We ran r2SCAN+rVV10 on wurtzite-type Al0.67Sc0.33N with zinc substituted on 2.08% and titanium on 2.08% of the cation sites (fully relaxed, single Al30Sc16TiZnN48 SQS) and found that its mean Bader charge on Al atoms is 2.49 e, its mean Bader charge on Sc atoms is 1.88 e, its mean Bader charge on Zn atoms is 1.07 e, its mean Bader charge on Ti atoms is 2.05 e and its mean Bader charge on N atoms is -2.25 e.
When alpha-dicobalt silicide is calculated with r2SCAN+rVV10//rev-vdW-DF2, the E_f is -0.4 eV atom⁻¹. Experimentally, it has a formation enthalpy of -115 kJ/mol (298 K).